First-principles data

Compound	Space group	Theory	States at the Fermi level [per eV per atom]
AlCa3Mg	Pm-3m	r²SCAN	0.64
FeRu2Ta	Fm-3m	r²SCAN	0.24